{"formula": "V2SiO4", "sg": "No. 51", "xc": "r2SCAN", "largest atomic moment [μB]": 2.09, "magnetisation [T]": 0.00, "lead of parallel spins over the best other order [meV per magnetic atom]": -339.1}
{"formula": "manganese silicide Mn2Si", "sg": "No. 63", "xc": "r2SCAN", "largest atomic moment [μB]": 3.51, "magnetisation [T]": 1.47, "size of the spin polarisation at Fermi level [%]": 28}
{"formula": "sodium vanadium oxide NaV2O5", "sg": "No. 59", "xc": "r2SCAN", "largest atomic moment [μB]": 0.36, "magnetisation [T]": 0.00, "lead of parallel spins over the best other order [meV per magnetic atom]": -12}
{"formula": "Ag3SiO4", "sg": "No. 218", "xc": "r2SCAN", "remark": "the magnetic order is undecided", "largest atomic moment [μB]": 0.15, "magnetisation [T]": 0.10, "size of the spin polarisation at Fermi level [%]": 52, "lead of parallel spins over the best other order [meV per magnetic atom]": 2}
{"formula": "nickel oxide Ni8O7", "sg": "No. 47", "xc": "r2SCAN", "largest atomic moment [μB]": 1.56, "magnetisation [T]": 0.00, "lead of parallel spins over the best other order [meV per magnetic atom]": -155}
{"formula": "strontium iridium oxide SrIrO3", "sg": "No. 62", "xc": "r2SCAN", "remark": "the magnetic order is undecided", "largest atomic moment [μB]": 0.14, "magnetisation [T]": 0.00, "size of the spin polarisation at Fermi level [%]": 0.00, "lead of parallel spins over the best other order [meV per magnetic atom]": -3}
{"formula": "ScMn2Co2Ni2SnSb2", "sg": "No. 119", "xc": "r2SCAN", "remark": "the magnetic order is undecided", "largest atomic moment [μB]": 3.70, "magnetisation [T]": 0.00, "size of the spin polarisation at Fermi level [%]": 0.00, "lead of parallel spins over the best other order [meV per magnetic atom]": 0.0}
{"formula": "Ni-Pt compound Ni5Pt4", "sg": "No. 12", "xc": "r2SCAN", "remark": "the magnetic order is undecided", "largest atomic moment [μB]": 1.06, "magnetisation [T]": 0.58, "size of the spin polarisation at Fermi level [%]": 59, "lead of parallel spins over the best other order [meV per magnetic atom]": 3}
{"formula": "cadmium gallium nitride CdGa39N40", "sg": "No. 82", "xc": "r2SCAN", "remark": "the magnetic order is undecided", "largest atomic moment [μB]": 0.09, "magnetisation [T]": 0.01, "size of the spin polarisation at Fermi level [%]": 61}
{"formula": "bismuth rhenium oxide BiReO4", "sg": "No. 63", "xc": "r2SCAN", "remark": "the magnetic order is undecided", "largest atomic moment [μB]": 0.23, "magnetisation [T]": 0.00, "size of the spin polarisation at Fermi level [%]": 0.00, "lead of parallel spins over the best other order [meV per magnetic atom]": -1}
{"formula": "Ni2TiSi2O8", "sg": "No. 2", "xc": "r2SCAN+U", "largest atomic moment [μB]": 1.71, "magnetisation [T]": 0.00, "lead of parallel spins over the best other order [meV per magnetic atom]": -3}
{"formula": "nickel aluminum oxide Ni3Al4O9", "sg": "No. 12", "xc": "r2SCAN", "largest atomic moment [μB]": 1.60, "magnetisation [T]": 0.00, "lead of parallel spins over the best other order [meV per magnetic atom]": -109}